Simulation summary

We ran PBEsol+D3(BJ) on a (100) slab of SnMgK2Te4 [I-42m] (thickness t = 17.1 Å) and found that its IP is 5.5 eV. When a (10-11) slab of calcium hafnate (CaHfO3) [R-3] (thickness t = 9.1 Å) is calculated with DFT-LDA (remark: doubtful: it includes the strain energy of another functional's geometry), the γ_surf is 1.5 J/m². When Al3MoW2N6 [P3m1] is calculated with DFT-LDA (remark: doubtful: the cell's symmetry or starting geometry may have kept it from a lower structure), the density of states N(E) averaged over approximately EF ± 0.4 eV is 0.398 states/eV per atom and the maximum site-projected spin moment is 0.000 μB. We ran HSE06 hybrid DFT on C substituting for P in ZnSnPSb [I212121] (1 in 8) (remark: doubtful: it includes the strain energy of another functional's geometry) and found that its substitution energy E_sub is 3.4 eV. We ran r2SCAN+SOC on CuGeAsS [R3m] and found that its density of states N(E) averaged over approximately EF ± 0.4 eV is 0.092 states/eV per atom. When the (010) surface of FeNb2O6 [C2/m] (7.5 Å film) is calculated with r2SCAN+rVV10, the maximum site-projected spin moment is 3.506 μB. We ran HSE06 hybrid DFT on Ti substituting for I (site 2 of 2) in a sheet of LiInI4O12 (1 in 8) (remark: doubtful) and found that its E_vac − E_CBM is 4.5 eV. When a (010) slab of MoTa3As3P [Cm] (thickness t = 8.4 Å) is calculated with DFT (PBEsol), the density of states N(E) averaged over approximately EF ± 0.2 eV is 0.630 states/eV per atom.